| Compound | Space group | System | Theory | Remark | Result |
|---|---|---|---|---|---|
| orthorhombic Ba₂AsS₃I | Pnma, orthorhombic | - | r2SCAN+rVV10 | - | enthalpy of formation -1.68 eV per atom |
| monoclinic Sr₃LaC₂N₄F₅ (112̄) surface | Cm, monoclinic | - | r2SCAN+rVV10 | - | surface energy per unit area 0.83 J/m2 |
| orthorhombic Ir₃Zn intermetallic | Imm2, orthorhombic | - | r2SCAN | - | shear modulus G 132 GPa; Young's modulus 345 GPa |
| Hf3Si2 | P4/mbm | (111) surface | PBEsol | - | vacuum work function 4.23 eV |
| triclinic lithium niobium oxide Li₇NbO₆ | P1, triclinic | - | r2SCAN+rVV10 | - | magnetization M 0.00 μ_B/atom |
| Ca3Ga3Si2 | Cmcm | (041) surface | r2SCAN | perhaps lowered by a distortion | surface energy per unit area 0.78 J/m2 |
| rhombohedral In₄ZnP₄S | R3m, rhombohedral | Al interstitial defect (Alᵢ) | the study of a defect in HSE06 (with r2SCAN's lattice and size correction) | - | HSE06 depth of the defect's deepest level from the nearer band edge 0.42 eV |
| tetragonal In₂Ba₄Te₂S₅ | P4/mbm, tetragonal | - | r2SCAN+rVV10 | - | enthalpy of formation -1.80 eV per atom |
| orthorhombic ScRh₃Ga₂ intermetallic | Cmmm, orthorhombic | - | r2SCAN | - | shear modulus G 75 GPa; Young's modulus 198 GPa |
| orthorhombic thorium sulfide Th₂S₃ (101) surface | Pnma, orthorhombic | - | r2SCAN | - | ΔE_ads of undissociated H₂ at the r²SCAN level -0.21 eV |
| tetragonal calcium lanthanum tin nitride Ca₂LaSnN (001) surface | P4/mmm, tetragonal | - | r2SCAN+rVV10 | - | surface energy per unit area 1.08 J/m2 |
| cubic TbBa₂SbO₆ | Fm3̄m, cubic | - | r2SCAN | - | enthalpy of formation -2.95 eV per atom |
| monoclinic Nd₂O₄ | C2/m, monoclinic | - | r2SCAN | - | enthalpy of formation -3.08 eV per atom |
| orthorhombic NbIr₅ intermetallic | Cmmm, orthorhombic | (151) surface plane | r2SCAN | - | surface energy per unit area 2.89 J/m2 |
| rhombohedral thallium bismuth telluride TlBiTe₂ | R3̄m, rhombohedral | - | HSE06+D3 | - | enthalpy of formation -0.31 eV per atom |
| double perovskite WMnBa₂O₆ (111) surface | - | - | the study of adsorption in HSE06 (starting from r2SCAN's structures) | - | HSE06 adsorption energy of H 0.46 eV |
| trigonal yttrium silver telluride YAgTe₂ | P3m1, trigonal | - | r2SCAN+rVV10 | - | cell volume per atom 31.3 Å³/atom |
| tetragonal TiIn intermetallic | P4/mmm, tetragonal | - | r2SCAN+rVV10 | - | compression modulus 96 GPa |
| monoclinic magnesium aluminum oxide MgAl₆O₁₀ | Cm, monoclinic | - | HSE06 | - | volumetric mass density 3.64 g/cc; formation energy with respect to competing phases 37 meV/atom |
| tetragonal Y₅Zn₂Bi intermetallic | I4/mcm, tetragonal | - | r2SCAN | - | enthalpy of formation -0.51 eV per atom |
| rhombohedral CuGePS | R3m, rhombohedral | - | derived from HSE06, and from the study of doping limits (r2SCAN, against HSE06's band edges) | - | energy span from the hole-doping limit to the electron-doping limit 1.60 eV |
| low-temperature argyrodite GaAg₉Se₆ | - | - | HSE06 | - | calculated minimum direct band gap 0.66 eV; calculated band gap with SOC 0.60 eV |
| Nb3AlC | Cmcm | (130) surface | r2SCAN | - | ΔE_H* (r2SCAN) -1.351 eV |
| rhombohedral Ho₂SiBr₂ | R3̄m, rhombohedral | - | r2SCAN+D4 | - | compression modulus 26 GPa |
| triclinic Nb₈Co₇BiSr₁₆O₄₈ | P1̄, triclinic | - | r2SCAN+U | with spin-orbit coupling | formation energy with respect to competing phases 21 meV/atom |
| Ca2Sb2S5 | P21/c | neutral S vacancy, S-rich | r2SCAN+rVV10 | - | formation energy E_f 1.67 eV |
| orthorhombic Cs₁₀AsPS₈Cl₄ | Imm2, orthorhombic | - | HSEsol | - | cell volume per atom 38.3 Å³/atom |
| cubic GeSb₄S₈ | F4̄3m, cubic | - | HSE06 | - | calculated bandgap 1.44 eV |
| Ta4TeSe | P4mm | - | r2SCAN+D4 | - | compression modulus 69 GPa |
| cubic holmium palladium sulfide HoPd₃S₄ | Pm3̄n, cubic | - | r2SCAN | - | shear modulus G 28 GPa; Young's modulus 79 GPa |
| tetragonal HoAu₂Zn₉ intermetallic | I4₁/amd, tetragonal | (210) surface plane | BEEF-vdW, on RPBE's structures | - | E_ads of OH (BEEF-vdW) -1.35 eV; E_ads(Cl) from BEEF-vdW -1.89 eV; BEEF-vdW adsorption energy difference E_ads(Cl) − E_ads(OH) -0.55 eV |
| orthorhombic copper molybdenum oxide Cu₂MoO₄ | Fddd, orthorhombic | Sn dopant on a Mo site (Sn_{Mo}) | the study of a defect (r2SCAN, against HSE06's band edges) | - | defect formation energy E_f (E_F at midgap, most favorable chemical potentials) 2.50 eV |